Calculated properties

| Formula | Symmetry | System | Method | Volume [Å³ per atom] |
|---|---|---|---|---|
| Ni3Sn2Bi2 | Cm, #8 | external pressure of 6 GPa | PBE | 19.0 |
| KLaSn2O6 | Amm2, #38 | - | PBE | 13.9 |